{"formula": "silicon-rich amorphous SiN:H containing 13 at.% hydrogen (modeled as Si52N56H16)", "case": "reaction Si-H + H2O → Si-OH + H2 of one molecule with one Si-H bond, at one 1.48 Å bond picked as typical, with the attacked Si bonded to 1 H, 2 N and 1 Si, and the leaving H to 1 Si", "xc": "r2SCAN+rVV10", "remark": "this method missed its lab check on reaction energies; the glass is a bond-switching model", "free energy of reaction (each gas at 1 bar, with the by-product removed to the gas, 25 °C) [eV]": -1.00, "free energy of reaction (each gas at 1 bar, with the by-product removed to the gas, 400 °C) [eV]": -0.86, "free energy of reaction (each gas at 1 bar, with the by-product removed to the gas, 900 °C) [eV]": -0.72}
{"formula": "BPSG with an atomic ratio B:P:Si = 3:2:14 (modeled as Si28B6P4O75)", "case": "reaction P-O + H2O → P-OH + H-O of one molecule with one P-O bond, at one 1.58 Å bond picked for a low product, with the attacked P bonded to 4 O, and the leaving O to 1 P and 1 Si at an angle of 122° to the bond", "xc": "r2SCAN+rVV10", "remark": "this method missed its lab check on reaction energies; the glass is a bond-switching model; other bonds change too", "free energy of reaction (each gas at 1 bar, 25 °C) [eV]": -0.20, "free energy of reaction (each gas at 1 bar, 400 °C) [eV]": 0.42, "free energy of reaction (each gas at 1 bar, 900 °C) [eV]": 1.20}